Computed values

Calculations on HfCoSn (P-62m) with r²SCAN yield a volume of 17 Å³/atom.
Calculations on AgScTe2 (P-3m1) with r2SCAN+rVV10 yield a volume of 26 Å³/atom.
With r2SCAN+rVV10, we obtain for HfAs2S2 (P-3m1) a volume of 24 Å³/atom.
With HSE, we obtain for ordered Ge0.5Si0.5B19As19 (P1) a volume of 14 Å³/atom.
With r2SCAN+rVV10, we obtain for In2Ga2GeSiAs4 (Imm2) a volume of 24 Å³/atom.
With r²SCAN, we obtain for AgGaGe2AsP3 (P1) a volume of 21 Å³/atom.
Calculations on Ge2Te5 (R-3m) with optB86b-vdW yield a volume of 29 Å³/atom.
With r²SCAN, we obtain for Sr3CaAl2Ir2SbAsO6 (P4mm) a volume of 15 Å³/atom.